Calculated properties

r²SCAN + SOC gives holes in the valence band of cubic Zr3SnO8 (space group P-43m) a Seebeck coefficient at room temperature and a carrier concentration of 1e+18 cm⁻³ of 834 μV/K, a Seebeck coefficient at room temperature and a carrier concentration of 1e+19 cm⁻³ of 635 μV/K, a Seebeck coefficient at room temperature and a carrier concentration of 1e+20 cm⁻³ of 437 μV/K and a Seebeck coefficient at room temperature and a carrier concentration of 1e+21 cm⁻³ of 242 μV/K.
r²SCAN + SOC predicts that monoclinic Sr3Ga2As4 (space group C2/c) has an intrinsic S at 600 K of 164 μV/K and an intrinsic S at 900 K of 175 μV/K.
r²SCAN + SOC gives n-type carriers in orthorhombic Na2TeO4 (space group Pbcn) a Seebeck coefficient at 600 K and a carrier concentration of 1e+18 cm⁻³ of -506 μV/K, a Seebeck coefficient at 600 K and a carrier concentration of 1e+19 cm⁻³ of -311 μV/K and a Seebeck coefficient at 600 K and a carrier concentration of 1e+20 cm⁻³ of -136 μV/K.
r²SCAN + SOC predicts that n-type carriers in orthorhombic Ca2BN2F (space group Pnma) has a Seebeck coefficient at 600 K and a carrier concentration of 1e+18 cm⁻³ of -651 μV/K, a Seebeck coefficient at 600 K and a carrier concentration of 1e+19 cm⁻³ of -453 μV/K, a Seebeck coefficient at 600 K and a carrier concentration of 1e+20 cm⁻³ of -260 μV/K and a Seebeck coefficient at 600 K and a carrier concentration of 1e+21 cm⁻³ of -96 μV/K.
hybrid DFT (HSE06) gives orthorhombic SiP (space group Cmc21) an ε∞ of 7.98, a real part of the refractive index of 2.83, a birefringence of 0.540, a sub-bandgap reflectance of 0.228 and an electronic part of the polarisability (αel) of 6.94 Å³ per formula unit.
r²SCAN+U and HSE06 gives triclinic NiMn2SnO6 (space group P1) an ε∞ of 5.31, an ε_ion of 7.01, a real part of the refractive index of 2.30, a birefringence of 0.194, a sub-bandgap reflectance of 0.156 and an electronic part of the polarisability (αel) of 15.1 Å³ per formula unit.
r²SCAN+rVV10 predicts that tetragonal AgCuHgSnTe4 (space group I-4) has an rms vibrational amplitude of silver along a single axis at T = 0 K of 0.053 Å, an rms vibrational amplitude of copper along a single axis at T = 0 K of 0.054 Å, an rms vibrational amplitude of mercury along a single axis at T = 0 K of 0.047 Å, an rms vibrational amplitude of tin along a single axis at T = 0 K of 0.041 Å and an rms vibrational amplitude of tellurium along a single axis at T = 0 K of 0.042 Å.
r²SCAN+rVV10 gives trigonal YSiTe3 (space group P-31m) (at 600 kelvin) an a-axis lattice thermal conductivity of 2.1 W/(m K), a κL along b of 2.1 W/(m K) and a lattice thermal conductivity along the c axis of 0.56 W/(m K).
DFT (r2SCAN) predicts that SrCu2(TeO3)2Cl2 (space group P21) has a root-mean-square displacement of strontium atoms along a at 298 K of 0.087 Å, an RMS atomic displacement (Sr, b axis, 298 K) of 0.109 Å, an rms thermal displacement of Sr atoms parallel to c at 298 K of 0.115 Å, a root-mean-square displacement of copper atoms along a at 298 K of 0.093 Å, an RMS atomic displacement (Cu, b axis, 298 K) of 0.109 Å and an rms thermal displacement of Cu atoms parallel to c at 298 K of 0.103 Å.
hybrid DFT (HSE06) predicts that the 3d5/2 core orbital of cadmium in rhombohedral CdInPS (space group R3m) has an EB referred to the valence-band maximum (VBM) of 402.00 eV.
HSE06 + SOC predicts that orthorhombic WCoB (space group Pnma) has an intrinsic S at room temperature of -6 μV/K, an intrinsic S at 600 K of -10 μV/K and an intrinsic S at 900 K of -8 μV/K.
DFT (r2SCAN) predicts that monoclinic LiLa(CN2)2 (space group P21/m) (at 600 kelvin) has a 50% quantile of the κL-weighted phonon frequency distribution of 64 1/cm and a 90% quantile of the κL-weighted phonon frequency distribution of 199 1/cm.